PbNiC$_2$O$_6$ (R$\bar{3}$m, no. 166) / DFT-r2SCAN / hole mass (harmonic mean over directions) 3.209 m_e / largest spin moment on one atom 1.731 μB